Computed values

Ni$_{2}$CuAl in I-4m2, No. 119 | EAM (force field) | second-order elastic constant C$_{44}$: 54.88 GPa | Poisson's ratio (Hill): 0.316
NiSiP$_{2}$ in P3m1, No. 156 | PET-OMat-S (machine-learned potential) | second-order elastic constant C$_{44}$: 36.70 GPa | Poisson's ratio (Hill): 0.327 | longitudinal sound speed in the polycrystalline material: 6.553 km/s | speed of sound (shear waves, polycrystal): 3.323 km/s | θ$_{D}$ from the mean sound velocity: 431.7 K
LiCuGa$_{2}$Se$_{4}$ in I-42m, No. 121 | PET-MAD-S 1.6 (machine-learned potential) | second-order elastic constant C$_{44}$: 30.81 GPa | frequency of the highest optical mode at Γ in the computed cell: 374.4 cm^-1 | Poisson's ratio (Hill): 0.296 | longitudinal sound speed in the polycrystalline material: 4.158 km/s | speed of sound (shear waves, polycrystal): 2.237 km/s | θ$_{D}$ from the mean sound velocity: 263.8 K
Ba2ScTiO6 in Fm-3m | DFT (PBEsol) | second-order elastic constant C$_{44}$: 77.10 GPa | max. atomic spin moment m$_{s}$: 0.125 μ_B | Poisson's ratio (Hill): 0.267 | longitudinal sound speed in the polycrystalline material: 6.745 km/s | speed of sound (shear waves, polycrystal): 3.801 km/s | θ$_{D}$ from the mean sound velocity: 530.6 K